We ran DFT-PBEsol on BeZn3TeS3 [R3m, #160] and found that its formation enthalpy is -0.69 eV/atom. We ran DFT (r2SCAN) on Ti5NbAl2C4 [P-3m1, #164] and found that its formation enthalpy is -0.89 eV/atom. We ran PET-MAD-S 1.6 (machine-learned potential) on Hg4Zn6SeSTe8 [Cm] and found that its formation enthalpy is -0.45 eV/atom. When Mn2ZnO6 [P-31m, #162] is calculated with DFT (r2SCAN), the formation enthalpy is -1.57 eV/atom. We ran hybrid DFT (HSE06) on TiTa2Nb2C4 [Cm] (remark: doubtful: it includes the strain energy of another functional's geometry) and found that its formation enthalpy is -0.82 eV/atom. We ran hybrid DFT (HSE06) on AuBiO2 [P21/m, #11] and found that its formation enthalpy is -0.67 eV/atom. We ran DFT (r2SCAN) on Al2PBi [I-42d] and found that its formation enthalpy is -0.32 eV/atom. We ran hybrid DFT (HSE06) on TiNb2As [I-4] (remark: doubtful: it includes the strain energy of another functional's geometry) and found that its formation enthalpy is -0.64 eV/atom. When InPd2SbBi [C2/m, #12] is calculated with hybrid DFT (HSE06), the formation enthalpy is -0.47 eV/atom. We ran DFT (LDA) on BaCuAuP4 [Fdd2, #43] (remark: doubtful: it includes the strain energy of another functional's geometry) and found that its formation enthalpy is -0.32 eV/atom. When VRuCoGa [P4mm] is calculated with hybrid DFT (HSE06) (remark: doubtful: it includes the strain energy of another functional's geometry), the formation enthalpy is -0.44 eV/atom. When CuAgHgSiS4 [I-4] is calculated with SCAN (remark: doubtful: it includes the strain energy of another functional's geometry), the formation enthalpy is -0.46 eV/atom. We ran BLYP on MnFe6Al5 [Cmmm, #65] (remark: doubtful: it includes the strain energy of another functional's geometry) and found that its formation enthalpy is -0.19 eV/atom. When Cu2CdGeSe2S2 [Fmm2] is calculated with MACE-MPA-0 (machine-learned potential), the formation enthalpy is -0.38 eV/atom. We ran DFT-PBEsol on IrPt4Ni5 [P4/mmm, #123] and found that its formation enthalpy is -0.06 eV/atom. When ScAlGe [Cmcm] is calculated with r²SCAN+rVV10 (remark: doubtful: it includes the strain energy of another functional's geometry), the formation enthalpy is -0.66 eV/atom.